Computed values

GGA-PBEsol predicts that a (110)-oriented CoMoSi surface [F-43m] (t_film = 5.8 Å) has a net moment of 0.00 μB per atom. PBE+rVV10L gives antiperovskite AgMn3N a net moment of 1.99 μB per atom. DFT-LDA gives a (100)-oriented VHfO4 surface [Cmmm] (t_film = 6.5 Å) a net moment of 0.17 μB per atom. DFT-LDA gives a two-dimensional (2D) nanosheet of Fe2AsCl [P4mm] (2-layer-thick film) a net moment of 1.19 μB per atom. GGA-PBEsol gives TiHfNiFeO6 [R3] a net moment of 0.60 μB per atom. GGA-PBEsol predicts that the (001) surface of MoFe2B4 [Immm] (18.8 Å film) has a net moment of 0.28 μB per atom. GGA-PBEsol gives a (100)-oriented CoLiPO4 surface [I-4] (t_film = 4.8 Å) a net moment of 0.43 μB per atom. GGA-PBE gives LiTi2S4 [Fd-3m] (remark: doubtful) a net moment of 0.03 μB per atom. rev-vdW-DF2 predicts that a sheet of MnI2 [P-3m1] (1 layer) (remark: not the ground state) has a net moment of 1.67 μB per atom. GGA-PBE gives AuCo [P4/mmm] a net moment of 0.90 μB per atom. GGA-PBEsol predicts that a (10-10) film of AgTiGe (about 12 Å thick (on the ordered crystal's own axes)) has a net moment of 0.12 μB per atom. GGA-PBE gives Ni5Fe3 [Amm2] a net moment of 1.34 μB per atom.